DFT results

We ran r²SCAN on Rh2Ni3 [Immm] and found that its mean density of states in a window of roughly ±0.2 eV centred on EF is 0.964 states/eV per atom, its degree of spin polarisation around EF is -62.56 % and its maximum atom-resolved spin moment is 0.955 Bohr magnetons.

When Y3NiSn5 [P31m] is calculated with r²SCAN, the mean density of states in a window of roughly ±0.4 eV centred on EF is 0.567 states/eV per atom.

We ran PBEsol on Ta2Nb3VN6 [P-6m2] and found that its mean density of states in a window of roughly ±0.4 eV centred on EF is 0.275 states/eV per atom.

We ran PBEsol+DMFT on Cs2MnSe2 [Ibam] (remark: not the ground state) and found that its largest local d moment surviving at long times in the paramagnet is 4.780 Bohr magnetons and its largest equal-time local magnetic moment of any d shell is 4.803 Bohr magnetons.

We ran PBEsol on Pd2Au(001) [C2/c] (film thickness 6.9 Å) and found that its surface energy σ is 1.4 J/m2.

We ran PBEsol on Au substituting for Pt (site 3 of 3) in NbV4Pt5 [P4/mmm] (10% Au) and found that its mean density of states in a window of roughly ±0.4 eV centred on EF is 0.839 states/eV per atom.

We ran PBEsol on Fr2PdBr6(111) [Fm-3m] (film thickness 6.2 Å) and found that its surface energy σ is 0.1 J/m2.

When the (100) surface of Pt4Ni3Ga [I4/mmm] (9.6 Å film) is calculated with PBEsol, the average nearest-neighbor distance is 2.570 Å, the film thickness (nucleus to nucleus) is 7.984 Å and the minimum interatomic distance is 2.531 Å.

When the (010) surface of Sc2TiRu3Si3 [Amm2] (11.6 Å film) is calculated with HSE12 (remark: doubtful: it includes the strain energy of another functional's geometry), the surface energy σ is 2.5 J/m2.

We ran r²SCAN on CrWB8 [Pmmm] and found that its ΔHf is -0.2 eV/atom.

We ran PBEsol on Zn at the Al position (8-fold site) in LaPt4Al3 [R-3m] (1/21 substitution) and found that its mean density of states in a window of roughly ±0.4 eV centred on EF is 0.314 states/eV per atom.

We ran PET-OMat-S (machine-learned potential) on Pb at the Nb position in delta′-NbN (1/18 substitution) and found that its ΔE_sub is 5.5 eV.